DFT results

Crystal	Space group	Case	Theory	Remark	Result	expt.
CaCu5-type LaNi5	P6/mmm	-	revTPSS	-	theoretical electronic band gap 0.00 eV	band gap 0 eV (Haucke compound, a metal, no gap)
BaF7HSr3	Amm2	-	PBEsol	-	E_f -3.48 eV/atom	-
AsGa3P2	Imm2	-	LDA	-	mass per unit volume 4.694 g/cc; nearest-neighbor distance averaged over all atoms 2.349 Å; unit-cell parameter a 3.867 Å; b lattice parameter 11.59 Å; unit-cell parameter c 5.461 Å; avg. NN distance at the Ga site (4 neighbors) 2.367 Å	-
NiPtSi2	P4mm	+2% axial strain in the [100] direction	PBEsol	-	DOS near EF (about ±0.2 eV) 0.270 states/eV per atom; Fermi-surface average of vF 5.581 10⁵ m/s; E_strained − E_unstrained 1.022 meV per atom; uniaxial stress σ (positive in tension) 1.291 GPa	-
Ge3N8Si3	Pm	(001) plane strained biaxially by +1%	HSE06@PBE	-	theoretical lowest direct band-gap energy E_dir 4.561 eV	-
V2Mo2O11	R-3m	-0.5% uniaxial strain along [0001]	PBE+D3(BJ)	doubtful	hole eff. mass (directional harmonic avg.) 2.100 m₀	-
Sn2CGe	R3m	-	PET-MAD-S 1.6 (machine-learned potential)	-	lowest zone-center optical phonon frequency (negative if imaginary) 63.36 cm⁻¹	-
Ge2NiPdPt2Si2	Pm	under +2.25% shear between [100] and [001]	PBEsol	-	nearest-neighbor distance averaged over all atoms 2.399 Å; shortest Ge–neighbor distance in the first coordination shell 2.413 Å; maximum distance from Ge to its first-shell neighbors 2.615 Å	-
Co3TeO6	R3	-	r²SCAN	not the ground state	net magnetic moment μ 0.90 μ_B/atom	-
AlNi6Ru	P4/mmm	-	SevenNet-0 (machine-learned potential)	-	average volume per atom 11.4 Å³ per atom	-
rutile F2Zn	-	-	PET-OMAD-S (machine-learned potential)	-	lowest zone-center optical phonon frequency (negative if imaginary) -42.41 cm⁻¹	-
Gd4Ir6RhGe6	Im-3m	-	PBE+U	-	net magnetic moment μ 1.68 μ_B/atom	-